Computed values

compound & space group & case & theory & remark & result & experiment \\
\hline
tetragonal Mg$_{4}$Ag$_{4}$BiSb$_{3}$ & I4mm & - & DFT-r2SCAN & - & DOS near E$_{F}$ (about ±0.4 eV) 0.143 states/eV per atom; excess enthalpy over a mechanical mixture of P4/nmm MgAgBi and P4/nmm MgAgSb 4.651 meV atom⁻¹ & - \\
hexagonal CoPdNi$_{2}$(11-20) surface & P-6m2 & 6.4-Å-thick slab & SevenNet-0 (machine-learned potential) & - & E$_{surf}$ 1.7 J/m^2 & - \\
BaSrAl2 & Cmcm & (110) surface, 8.8 Å film & HSEsol & - & computed energy band gap 0.0 eV & - \\
ZnVO3 & P-1 & - & DFT-r2SCAN & - & max. atomic spin moment m$_{s}$ 0.803 μ_B & - \\
cubic Sc$_{3}$ZnO & Pm-3m & - & r²SCAN+rVV10 & - & DOS near E$_{F}$ (about ±0.4 eV) 0.430 states/eV per atom & - \\
monoclinic GeC$_{7}$ & Cm & - & RPA@r²SCAN & - & mixing energy relative to Ge and C in the P63/mmc structure 641.4 meV atom⁻¹ & - \\
TiPdAl & P63/mmc & (10-10) surface, 15.4 Å film & DFT-HSE06 & doubtful: it includes the strain energy of another functional's geometry & E$_{surf}$ 2.1 J/m^2 & - \\
cubic CuInCr$_{4}$S$_{8}$ & F-43m & S-site P (P$_{S}$) (next to 3 Cr and 1 In), 1 out of 16 & DFT-r2SCAN & - & substitutional energy 1.9 eV & - \\
Mg$_{2}$HfZn$_{3}$ & - & slab model of the (101) surface, ~12 Å thick ({310} of the parent cubic lattice), outermost Mg replaced by Ca & DFT-HSE06 & - & computed energy band gap 0.0 eV & - \\
Sn$_{2}$PtS$_{6}$ & - & neutral vacant S site (Va$_{S}$) (next to 1 Pt and 2 Sn) in a sheet, 27-atom supercell, referenced to the pure elements & PET-OMat-S (machine-learned potential) & - & E$_{f}$ 1.7 eV & - \\
monoclinic NbV$_{3}$O$_{8}$ & Cm & - & HSE12 & - & max. atomic spin moment m$_{s}$ 1.557 μ_B & - \\
monoclinic Li$_{4}$Ca$_{3}$Si$_{2}$N$_{6}$ & C2/m & - & DFT-HSE06 & - & computed largest gap near E$_{F}$ 3.521 eV; computed ε(lowest unoccupied) − ε(highest occupied) 3.521 eV & - \\
orthorhombic HfTi$_{7}$C$_{2}$N$_{2}$ & Pmm2 & C-site Si (Si$_{C}$) (site 2 of 2), 1 out of 8 & PET-OMat-S (machine-learned potential) & - & substitutional energy 2.5 eV & - \\
K2GeSe3 & P-1 & - & DSH & - & computed largest gap near E$_{F}$ 3.857 eV; computed ε(lowest unoccupied) − ε(highest occupied) 3.857 eV & - \\
rhombohedral MgHgZn$_{2}$Te$_{4}$ & R3m & neutral vacant Zn site (Va$_{Zn}$) (site 2 of 2), 32-atom supercell, referenced to the pure elements & PET-OMat-S (machine-learned potential) & - & E$_{f}$ 2.0 eV & - \\
hexagonal Fe$_{3}$Pt(0001) surface & P6$_{3}$/mmc & 10.6-Å-thick slab & DFT-r2SCAN & - & vacuum work function 5.0 eV & - \\
hexagonal Hf$_{3}$Cr$_{3}$AsP$_{2}$ & P-62m & - & DFT-HSE06 & - & DOS near E$_{F}$ (about ±0.4 eV) 0.502 states/eV per atom; excess enthalpy over a mechanical mixture of P-62m HfCrP and P-62m HfCrAs 36.32 meV atom⁻¹ & - \\
monoclinic Y$_{2}$PdAuAl$_{4}$ & Pm & - & DFT-r2SCAN & - & DOS near E$_{F}$ (about ±0.4 eV) 0.266 states/eV per atom & - \\
tetragonal LiYF$_{4}$(001) surface & I4$_{1}$/a & 13.3-Å-thick slab & DFT-r2SCAN & - & electron affinity (EA) 1.3 eV & - \\
monoclinic Pd$_{2}$Au$_{16}$In$_{9}$ & Cm & far configuration & r²SCAN+SOC & - & DOS near E$_{F}$ (about ±0.4 eV) 0.315 states/eV per atom & - \\
monoclinic Sr$_{5}$Ca$_{2}$(001) surface & C2/m & 9.1-Å-thick slab & rev-vdW-DF2 & doubtful: it includes the strain energy of another functional's geometry & E$_{surf}$ 0.5 J/m^2 & - \\
rhombohedral Mg$_{4}$Au$_{3}$Bi & R-3m & neutral vacant Au site (Va$_{Au}$) (7-fold site), 32-atom supercell, referenced to the pure elements & vdW-DF2 & doubtful: it includes the strain energy of another functional's geometry & E$_{f}$ 0.7 eV & - \\
monoclinic Zr$_{6}$MoAg & C2/m & - & PET-OMat-S (machine-learned potential) & - & compression modulus 101 GPa & - \\
AlAs & - & - & DFT-PBEsol & - & lattice parameter a 5.681 Å; crystallographic density D$_{x}$ 3.692 g cm⁻³; nearest-neighbor distance averaged over all atoms 2.460 Å; mean nearest-neighbour (NN) distance of arsenic for a coordination number of 4 2.460 Å & a = 5.662 Å, density 3.7 g/cm³ (zincblende, 298 K) \\